With r²SCAN+rVV10, we obtain for a (0001) slab of Cs2Sc6Te9 (P-62m, No. 189) a work function of 1.20 eV.

With DFT (r2SCAN), we obtain for a (1 0 0) slab of Sc2TiAl6 (I41/amd, No. 141) a work function of 4.25 eV.

Calculations on the (111) surface of Ba2O (P4/nmm) with r²SCAN+rVV10 yield a work function of 2.23 eV.

With DFT (r2SCAN), we obtain for a (2 2 1) slab of A15 Mo3Ge (Pm-3n, No. 223) a work function of 4.18 eV.

With DFT (r2SCAN), we obtain for a (10-10) slab of Na3PtAu2Sn3 (P-62m, No. 189) a work function of 3.15 eV.

Calculations on the (001) surface of CuGe6Te7 (P-1) with r²SCAN+rVV10 yield a work function of 4.95 eV.

Calculations on a (11-20) slab of LaNi2Al3 (P6/mmm, No. 191) (spin-unpolarized) with DFT (r2SCAN) yield a work function of 3.83 eV.

Calculations on a (0 0 1) slab of FeRhPt4 (P2/m, No. 10) with DFT (r2SCAN) yield a work function of 5.15 eV.